Computed values

HSE06 on r²SCAN geometries gives an H atom (of a hydroxyl; nearest O at 0.985 and 1.74 Å; its O has Ga at 1.90 Å (which has 4 O), In at 2.29 Å (5 O)) at interstitial H (charge +1; as a hydroxyl; nearest metals Ga at 2.4 Å, Zn at 2.5 Å, In at 2.7 Å, Ga at 2.8 Å and In at 3.1 Å) in InGaZnO$_{4}$ (amorphous) (remark: such values missed their lab check, which had only other elements; a learned potential made the glass) a ²H quadrupole coupling C_Q (eQV_zz/h) of 0.232 MHz and a quadrupolar asymmetry of 0.10.